DFT results

| compound | symmetry | case | functional | remark | result |
|---|---|---|---|---|---|
| CoPt3Ni2Al6 | C2/m | Ga substituting for Al (next to 2 Co, 2 Ni and 4 Pt), 1 in 12 | r2SCAN | not the ground state | a-axis length 7.282 Å; unit-cell parameter b 12.65 Å; lattice parameter c 4.217 Å; average distance from the dopant site to its 8 nearest neighbors 2.593 Å; ΔV_atom/V_atom 0.185 % |
| trigonal molybdenum arsenide (MoAs) | P3m1, No. 156 | neutral arsenic self-interstitial, 36-atom supercell | PBEsol | - | mean density of states in a window of roughly ±0.4 eV centred on EF 0.489 states/eV per atom |